DFT results

r2SCAN+U predicts that langasite-type Ba₃Fe₃NbO₁₄Si₂ has an in-plane electron effective mass m*_ab of 31 m0 and an effective mass of electrons along the crystallographic c axis of 5.7 m0.

r2SCAN meta-GGA predicts that N₆Na₃PuTh₂ (C2/m, #12) has a nearest-neighbour Pu–N distance of 2.14 angstrom, a nearest-neighbour Th–N distance of 2.43 angstrom and a nearest-neighbour Na–N distance of 2.54 angstrom.